DFT results

Crystal & Symmetry & System & Method & Result \\
\hline
VO$_2$ (vanadium(IV) oxide) & Cmcm & +2.25% equibiaxial strain in (001), other strain components zero & r2SCAN & spin polarization around the Fermi energy 99.94 %; max. atomic spin moment m$_s$ 1.756 Bohr magnetons \\
EuMg$_5$ & F$\bar{4}$3m & - & PBEsol & spin polarization around the Fermi energy 40.82 %; max. atomic spin moment m$_s$ 6.955 Bohr magnetons; energy per atom referenced to the P6/mmm structure 6.98 meV per atom \\